{"formula": "orthorhombic CdMg2ZnO4", "sg": "Amm2", "xc": "PBE", "remark": "doubtful: it includes the strain energy of another functional's geometry", "mixing energy relative to CdZn3O4 and CdMg3O4 in the Amm2 structure [meV/atom]": -0.383}